We ran HISS on an N dangling bond (backed by two Si) with S in place of the N near the interface of Si3N4 on the polar faces of GaN (2.5 Å into the amorphous Si3N4 from interface 2, the N face, (000-1), of GaN against Si3N4) (remark: one site in one model; not checked against measurements) and found that its passivation reaction energy (negative if exothermic) exchanging atoms with orthorhombic S8 and N2 molecules (Fermi level at mid-gap of GaN) is -1.77 eV.